Computed values

Q: What does rev-vdW-DF2 give for SiH2 adsorbed on Ru(10-11) (remark: some starts fell apart, so it may be short-lived)?
A: The smallest bond length between Si of the adsorbate and Ru of the surface is 2.37 Å, the smallest bond length between H of the adsorbate and Ru of the surface is 1.71 Å and the d_max(Si-H) within the adsorbate is 1.81 Å.